{"compound": "orthorhombic NiSi", "space_group": "Pnma", "system": "freestanding (010) thin film (t = 0.67 nm), 4 atomic layers thick, top surface covered by an ordered chlorine overlayer at 3.5 atoms nm⁻², T = 300 K, current ∥ [100]", "method": "r2SCAN", "remark": "not checked against measurements", "ballistic conductance per width (Fermi level shifted by -0.2 eV) [G₀/nm]": 3.47, "ballistic conductance per width (Fermi level shifted by -0.1 eV) [G₀/nm]": 3.80, "ballistic conductance per width (Fermi level shifted by +0.1 eV) [G₀/nm]": 4.68, "ballistic conductance per width (Fermi level shifted by +0.2 eV) [G₀/nm]": 5.25}
{"compound": "cubic Rh", "space_group": "Fm-3m", "system": "freestanding (110) thin film (t = 1.21 nm), 9 atomic layers thick, top surface covered by an ordered hydrogen overlayer at 9.8 atoms nm⁻², T = 300 K, current ∥ [001]", "method": "RPBE on rescaled r²SCAN geometries", "remark": "not checked against measurements; functionals differ widely on its moments", "ballistic conductance per width [G₀/nm]": 20.9, "ballistic conductance per cross-sectional area [×10¹⁵ S/m²]": 1.32, "ratio to the bulk's ballistic conductance per area": 0.566, "ratio to the bulk's conductivity (at the same constant relaxation time)": 0.312, "ratio to the clean film's ballistic conductance (along the same crystal direction)": 0.830}
{"compound": "cubic Ni", "space_group": "Fm-3m", "system": "freestanding (110) thin film (t = 0.49 nm), number of atomic layers: 4, T: 300 K, transport axis: [001]", "method": "r²SCAN on rescaled PBEsol geometries", "remark": "not checked against measurements", "ballistic conductance per width (Fermi level shifted by -0.2 eV) [G₀/nm]": 7.19, "ballistic conductance per width (Fermi level shifted by -0.1 eV) [G₀/nm]": 7.49, "ballistic conductance per width (Fermi level shifted by +0.1 eV) [G₀/nm]": 8.54, "ballistic conductance per width (Fermi level shifted by +0.2 eV) [G₀/nm]": 8.24}
{"compound": "tetragonal TaP", "space_group": "I41md", "system": "freestanding (001) thin film (t = 1.14 nm), asymmetric slab of 8 atomic layers, ordered N adlayer (9 atoms/nm²) on the Ta-terminated top surface, 300 K, transport along the lower-conductivity in-plane <100> direction", "method": "RPBE on rescaled r²SCAN geometries", "remark": "not checked against measurements", "ballistic conductance per width (Fermi level shifted by -0.2 eV) [G₀/nm]": 7.13, "ballistic conductance per width (Fermi level shifted by -0.1 eV) [G₀/nm]": 6.54, "ballistic conductance per width (Fermi level shifted by +0.1 eV) [G₀/nm]": 3.59, "ballistic conductance per width (Fermi level shifted by +0.2 eV) [G₀/nm]": 2.86}
{"compound": "tetragonal W2N", "space_group": "I41/amd", "system": "freestanding (101) thin film (t = 0.38 nm), 6 layers of atoms, both sides ending in W and cut 0.94 Å out from the next N/W plane, temperature 300 K, conduction along [010]", "method": "r2SCAN", "remark": "not checked against measurements", "ballistic conductance per width [G₀/nm]": 3.20, "ballistic conductance per cross-sectional area [×10¹⁵ S/m²]": 0.658, "ratio to the bulk's ballistic conductance per area": 0.749, "ratio to the bulk's conductivity (at the same constant relaxation time)": 0.334}
{"compound": "cubic AuAl2", "space_group": "Fm-3m", "system": "freestanding (111) thin film (t = 3.12 nm), 27 atomic planes, Al termination top and bottom, bulk-truncated d12(Al–Au) = 0.87 Å, 300 K, I ∥ [10-1]", "method": "PBEsol on rescaled r²SCAN geometries", "remark": "not checked against measurements", "ballistic conductance per width (Fermi level shifted by -0.2 eV) [G₀/nm]": 23.5, "ballistic conductance per width (Fermi level shifted by -0.1 eV) [G₀/nm]": 22.3, "ballistic conductance per width (Fermi level shifted by +0.1 eV) [G₀/nm]": 22.3, "ballistic conductance per width (Fermi level shifted by +0.2 eV) [G₀/nm]": 21.8}
{"compound": "tetragonal NbAs", "space_group": "I41md", "system": "freestanding (112) thin film (t = 0.68 nm), 6-atomic-layer slab with inequivalent surfaces, ordered Cl overlayer adsorbed on the Nb-terminated top at a coverage of 3.2 atoms nm⁻², current in the [1-10] direction at 300 K", "method": "r2SCAN", "remark": "not checked against measurements; magnetic here, unlike the bulk, perhaps spuriously; functionals differ widely on its moments; very sensitive to the Fermi level", "ballistic conductance per width (Fermi level shifted by -0.2 eV) [G₀/nm]": 0.944, "ballistic conductance per width (Fermi level shifted by -0.1 eV) [G₀/nm]": 0.491, "ballistic conductance per width (Fermi level shifted by +0.1 eV) [G₀/nm]": 1.84, "ballistic conductance per width (Fermi level shifted by +0.2 eV) [G₀/nm]": 2.25}
{"compound": "cubic TaN", "space_group": "Fm-3m", "system": "freestanding (100) thin film (t = 1.32 nm), number of atomic layers: 6, T: 300 K, transport axis: [001]", "method": "r2SCAN", "remark": "not checked against measurements", "ballistic conductance per width [G₀/nm]": 16.6, "ballistic conductance per cross-sectional area [×10¹⁵ S/m²]": 0.973, "ratio to the bulk's ballistic conductance per area": 0.655, "ratio to the bulk's conductivity (at the same constant relaxation time)": 0.529}